[DFT-PBE] Cu(0.18% Zr) with Σ5(310) grain boundaries and 80 nm grain size: E_segr = -1.80 eV
[DFT-PBE] Al(0.24% Mg) with Σ5(310) grain boundaries and 60 nm grain size: E_segr = -0.493 eV